Computed values

We ran ωB97X-D3(BJ) on the gas-phase reaction MoO2(acac)2 + SiH3NHSiH3 → MoO2(N(SiH3)2)(acac) + Hacac (second reactant: a molecular model of an imide bridge; surface modeled: silicon nitride; Hacac: acetylacetone (enol), acac: acetylacetonate) and found that its internuclear separation of the reacting Mo–O bond in the first reactant is 2.00 angstrom, its Mayer bond order (MBO) of the reactive Mo–O bond in the first reactant is 0.95, its Hirshfeld charge of Mo in the first reactant is 0.93 e, its separation between the H and N atoms of the second reactant's reacting bond is 1.01 angstrom and its Mayer bond order in reactant 2 of the H–N bond involved in the reaction is 0.91.

We ran DFT (PBEsol) on the Re self-interstitial (Re_i) in ReAl6 in No. 63 (remark: not checked against measurements) and found that its effective energy of formation of the defect at 300 °C, stoichiometric crystal is 2.63 eV.

We ran r2SCAN meta-GGA on ruthenium in No. 225 (under uniaxial tension along [210], all other stress components relaxed) (remark: past the first instability in r2SCAN) and found that its Cauchy stress at 20% tensile strain is 36.7 GPa.

We ran DFT (PBEsol) on the band of the Hf-O stretch of OH bonded to Hf (mixed with the bend of OH bonded to Hf; the 3rd highest in wavenumber of 3 such; 2 modes per cell) at the reacting site before the step Hf-O-H* + SiH(NMe2)3 → Hf-O-SiH(NMe2)2* + HNMe2 (earlier: HfCl4 binds at O-H and loses Cl as HCl, then H2O replaces the grafted group's Cl with OH, releasing HCl (three times)) on α-cristobalite SiO2(101) surface with 4.9 single silanol groups per nm² (1.6 nm² supercell) (remark: such values missed their lab check in r2SCAN+rVV10) and found that its harmonic vibrational frequency (intensity-weighted average) is 532 cm^-1.

We ran optB86b-vdW on r2SCAN geometries on dissolved In in NiSi2 in Fm-3m (rich limits set by the pure elements or spontaneous vacancies, ignoring other compounds) (remark: the same calculation in r2SCAN missed its lab check; this route is in doubt) and found that its Q (V_Si mechanism, equilibrium, Ni-rich, from the most stable site) is 1.10 eV and its equilibrium activation energy for diffusion by the Si vacancy mechanism, relative to its most stable site (Si-rich limit) is 1.59 eV.

We ran B3LYP-D4/C-PCM on NbO(OH)2–ONbO(OH)2 + H3O⁺(aq) (Nb–O acid hydrolysis, Nb2O5 cluster model) (3 additional explicit water molecules, 1 M etchant, hydrolysis) (remark: this method missed its lab check; the metal has fewer neighbors than in many solids, so may react far more easily than its film; the metal may hold too few waters; ωB97M-V's barriers on metals are below measured ones; forms with a further bridge, which can be much lower, were left out) and found that its Gibbs free energy at 25 °C of the upper point relative to the lower point (points taken from the ωB97M-V barrier) is 26.7 kJ mol⁻¹.

When C on As's site next to S on As's site in zinc-blende GaAs in F-43m (in its lowest form at each charge) is calculated with HSE06 hybrid DFT, the lowest principal elastic dipole moment at charge 0 (positive sign: defect expands the lattice) is -14.5 eV, the median of the three elastic dipole tensor eigenvalues for the defect with charge 0 (positive when the crystal tends to expand) is -14.4 eV and the highest principal component of the elastic dipole tensor, P_max (charge state 0, positive for expansion of the host) is -12.3 eV.

We ran r2SCAN-D4//ωB97X-D3(BJ) on the gas-phase dissociative ionization e⁻ + Sc(OAc)3 → Sc(OAc)2⁺ + OAc + 2 e⁻ (remark: not checked against measurements) and found that its 0 K thermochemical threshold energy is 10.96 eV.

We ran DD-PBE0 on HSE06 geometries on the Li–Li complex (LiMg–LiMg) in magnesium oxide in No. 225 (charge 0, spin 1, about D2h symmetry, nucleus: Li with 4 O at 1.99 to 2.12 Å, part of the defect, 2.38 Å from the atom with the most spin, mean of 2 alike) (remark: HSE06, which gave the structure, may spread the hole too far) and found that its isotropic HFCC of ⁷Li is -2.33 MHz, its anisotropic ⁷Li hyperfine constant b (A∥ = a + 2b) is -0.92 MHz, its nuclear quadrupole coupling constant of lithium-7 is -0.10 MHz and its local spin population from Voronoi analysis is 0.002 electrons.

When the etch step *Ga + *OH + HF(g) + HF(g) → *Ga-F + HF(g) + H2O(g) (HF turning OH into H2O, with a second HF as the proton's relay) on hydroxylated β-Ga2O3(010) with 5.8 terminal and 5.8 bridging OH per nm² (1.37 nm² supercell) is calculated with r2SCAN+rVV10 (remark: not checked against measurements; a better way to the gas may need less), the energy cost of releasing both volatile products from the surface into the gas phase is 2.18 eV.

We ran LC-ωPBE-D3(BJ)/SMD//B3LYP-D4 on aqueous HF cleavage of the B-N bond of the B(NH2)2-NHB(NH2)2 cluster, a model of boron nitride (microsolvated by 3 extra waters, 1 mol/L etchant, associative route) (remark: this method missed its lab check; the change with temperature is unreliable; probably overstates the barrier, as another protonated group would leave first) and found that its log10 of the reaction rate per bond in 1/s from the Eyring equation at 80 °C with 1 M etchant is 5.9.

We ran r2SCAN+rVV10 on a surface Al atom (bonded to 6 O; 0.7 Å below the adsorbate-free surface's top heavy atom) beside reacted SF4 (split into F3S (on O) and F (on Al)) on clean (0001) face of Al2O3 in the alpha phase (coverage 0.73 × 10¹⁴ cm⁻²) (remark: other products may be lower) and found that its shortest Al-O bond distance is 1.72 angstrom and its maximum Al–O bond length is 2.21 angstrom.

We ran transition-state theory on PBEsol with r2SCAN+rVV10's prefactor on one Rh adatom at the triangular-microfaceted B step of the Au(111) surface (remark: the same calculation in r2SCAN+rVV10 missed its lab check on barriers; the adatom is metastable, as it's lower once it enters or rearranges the surface; functionals disagree on its spin; the prefactor is assumed, and may be tenfold off; only a scale, as the barrier is under 3 kT) and found that its per-path rate constant for interlayer exchange down the step at 400 °C is 1.1e+11 s⁻¹.

When Rh2Si in Pnma (Co2Si-type structure, axes b < a < c, in shear on (010) along [100], other stresses relaxed) is calculated with r2SCAN meta-GGA (remark: this method missed its lab check), the τ_ideal (true shear stress, first peak) is 13.7 GPa and the ratio of ideal shear strength to shear modulus is 0.100.

We ran BEEF-vdW on rev-vdW-DF2 geometries on an ordered monolayer of the amine C6H7N (R-NH2 → RNH2*, R = phenyl) on bare Al(111) (remark: this kind of calculation missed its lab check; at one density or more, not every molecule is bonded to the surface) and found that its most stable coverage by energy per molecule (among 3.63, 4.15 and 4.84) is 4.15 molecules/nm².

We ran rev-vdW-DF2 on NH2NH adsorbed on Mo(321) precovered with 2.4 (Cp) per nm² (1.67 nm² cell) (remark: this method missed its lab check on clean surfaces; the layer has a lower arrangement that the search missed) and found that its formation energy w.r.t. NH3(g) + H2(g) is 0.24 eV.